compound; symmetry; theory; result
Ca₄Ag₂O; I4/mmm, No. 139; DFT (r2SCAN); "λ_dip (reflectance) 440 nm; R_min at the reflectivity dip 15 %"
KCmSiSe₄; P2₁, No. 4; r2SCAN+rVV10 shifted to the HSE06 gap; "zero-frequency electronic refractive index 2.36; optical permittivity ε_opt 5.55; RI at 589 nm 2.49; Δn (long-wavelength limit) 0.114; birefringence at a wavelength of 589 nm 0.152; constringence 13"
AcZrRuO₆; P312, No. 149; DFT (r2SCAN); heat of formation -2.7 eV/atom
Ba2Cu2ThS5; C2/m; DFT (r2SCAN); "electron effective mass along the b axis 0.50 m_e; electron effective mass me* at 4° to [101̄] 0.54 m_e; electron effective mass at 22° from the normal to the ab plane 1.3 m_e"
Ba₇PtAu₃; Cm, No. 8; DFT (r2SCAN); "n(Ba 5p) per atom summed over filled states 6.0; normalized first moment of the occupied Ba 5p projected density of states about EF -14.49 eV; n(Pt 5d) per atom summed over filled states 9.5; normalized first moment of the occupied Pt 5d projected density of states about EF -3.07 eV; n(Au 5d) per atom summed over filled states 9.9; normalized first moment of the occupied Au 5d projected density of states about EF -4.61 eV"
ZrNiSi₂; Immm, No. 71; DFT (r2SCAN); ρλ along the worst axis 55.5 ×10⁻¹⁶ Ω m²
TaRhPd₂; P4/mmm, No. 123; DFT (r2SCAN); "electric field gradient Vzz at Ta 2.04 ×10²¹ V/m²; η of the EFG at Ta 0.00; Ta quadrupolar coupling constant CQ (absolute value) 156 MHz; highest nuclear quadrupole resonance frequency of tantalum 33.4 MHz; electric field gradient Vzz at Rh -8.15 ×10²¹ V/m²; η of the EFG at Rh 0.00"
Zr₂CuGa₃; P6₃/mmc, No. 194; DFT (r2SCAN); "net magnetization 0.14 T; spin polarisation P(EF) -18 %"
LiBaPO4; P63; DFT (r2SCAN); volume 14 Å³ per atom
Y₃Ge₅; Fdd2, No. 43; DFT (r2SCAN); "intraband plasma frequency 2.64 eV; root-mean-square Fermi velocity 3.88 ×10⁵ m/s; electrical resistivity times electron MFP 31.8 ×10⁻¹⁶ Ω m²; minimum plasma energy ħω_p 1.74 eV; maximum plasma energy ħω_p 3.54 eV; product of resistivity and electron mean free path along the most favourable axis 19.6 ×10⁻¹⁶ Ω m²"
MgPd7Se2; I4/mmm; DFT (r2SCAN); electric field gradient Vzz at Mg -0.01 ×10²¹ V/m²
Ti₆MnP₂; P6̄2m, No. 189; DFT (r2SCAN); "interband part of Im ε(ω) at a photon energy of 3 eV 17; interband part of Im ε(ω) at a photon energy of 5 eV 8.5"